Computed values

Cu2ErY (Fm-3m) by PBEsol+U -> net magnetic moment 0.76 μB per atom
Co2FeMn (Immm), (010) surface, 8.1 Å slab by PBE -> net magnetic moment 2.40 μB per atom
FeMnSSe (R3m), (11-20) surface, 3.5 Å slab by r²SCAN -> net magnetic moment 1.75 μB per atom
AgAl2Co (P4mm), (110) surface, 6.8 Å slab by PBEsol -> net magnetic moment 0.00 μB per atom